First-principles data

| Formula | Symmetry | System | Method | Remark | Result |
|---|---|---|---|---|---|
| Pb3HgS3Se | R3m | - | DFT-r2SCAN | - | D_calc 8.032 g/cm3; mean NN distance 2.927 Å; lattice parameter a 4.196 Å; lattice parameter c 40.58 Å; mean distance d_avg of the 6 nearest atoms from the Hg site 2.832 Å |
| Sr2MgBi2 | Cmc2_1 | - | DFT-HSE06 | doubtful: it includes the strain energy of another functional's geometry | E_form -0.92 eV atom⁻¹ |
| LuAl2Ga6 | P6/mmm | - | SevenNet-0 (machine-learned potential) | - | bulk modulus 63 GPa |
| TiAl2 | Cmmm | +1.5% isotropic strain within the (100) plane | DFT-r2SCAN | - | DOS near E_F (about ±0.2 eV) 0.398 states/eV per atom; strain energy 5.094 meV atom⁻¹; average in-plane stress (tensile positive) 3.369 GPa |
| Ru3Ir2Ni2 | R-3m | -1% isotropic strain within the (10-10) plane | DFT-PBEsol | - | cell volume per atom 12.7 Å³ per atom |
| MgAl2GeO6 | R3 | - | MACE-MPA-0 (machine-learned potential) | - | cell volume per atom 9.3 Å³ per atom |
| MgHg2Hf3Ti3Ag3 | Cmm2 | - | DFT-r2SCAN | - | first-shell Mg bond distance (max.) 3.123 Å |
| PtNi7 | P-6m2 | - | PBEsol+DMFT | - | long-time d-shell moment in the paramagnet (maximum over sites) 0.440 μ_B; instantaneous d-shell moment (maximum over sites) 1.049 μ_B; mass enhancement factor 2.250 |
| Ba2Ir3O8 | C2/m | - | DFT-r2SCAN | - | theoretical E_gap 0.00 eV |
| Fe2PtNiN | P4/mmm | under an applied pressure of 10 GPa | DFT-HSE06 | - | ν_H 0.299; v_L (polycrystal) 5.705 km s⁻¹; S-wave velocity of the polycrystalline material 3.056 km s⁻¹; Debye temperature derived from elastic moduli 455.3 K |
| ordered CsBa0.5Sr0.5TeF | P4mm | under an applied pressure of 6 GPa | DFT-HSE06 | - | change in cell volume -15.33 % |
| ZrCrAl6 | P4/mmm | - | LDA (VWN) | - | DOS near E_F (about ±0.2 eV) 0.474 states/eV per atom; spin polarisation near the Fermi level 23.90 %; maximum atom-resolved spin moment 1.618 μ_B |
| CaIrO3-type MgGeO3 | - | +1% isotropic strain within the (001) plane | TASK | - | average electron effective mass 0.35 mₑ |
| SrYF5 | P4/mmm | - | DFT-PBEsol | - | E_form -4.04 eV atom⁻¹ |
| Mn2Pd3Ni | C2/m | - | PBEsol+DMFT | - | theoretical E_gap 0.00 eV |
| Li2HfBr6 | P-31m | - | r2SCAN+D3(BJ) | - | lowest optical phonon frequency at Γ (imaginary shown as negative) 62.75 cm-1 |
| YGaH6 | Fm-3m | - | DFT-PBEsol | - | polycrystalline shear modulus in the Voigt-Reuss-Hill approximation 18.74 GPa; Hill-averaged Young's modulus 49.42 GPa; second-order elastic constant C11 108.2 GPa; second-order elastic constant C12 13.94 GPa; second-order elastic constant C44 8.95 GPa |
| Ag4SnBi | F-43m | - | DFT (LDA) | - | E_form 0.08 eV atom⁻¹ |
| LiGa3 | Cmmm | - | DFT (LDA) | doubtful: it includes the strain energy of another functional's geometry | E_form -0.16 eV atom⁻¹ |
| CsBiSSe | R3m | +1.6% equibiaxial strain in (0001), other strain components zero | DFT-PBEsol | - | theoretical E_gap 1.02 eV |
| TiNb2Ru4Al | R3m | ordered R3m structure with 25% unlike-atom pairs | SG4 | doubtful: it includes the strain energy of another functional's geometry | relative energy taking the R-3m atomic ordering with 100% unlike-species pairs as zero 9.668 meV atom⁻¹ |
| Cs3SbO4 | Imm2 | - | WC | - | theoretical direct gap E_g,dir 2.843 eV |
| ordered Mg0.125Zn0.875O | Cm | +0.8% isotropic strain within the (100) plane | DFT-PBEsol | - | cell volume per atom 11.9 Å³ per atom |
| ordered Ge0.5Si0.5O2 | Cmmm | - | GW (G₀W₀@HSE06) | - | theoretical E_gap 6.67 eV |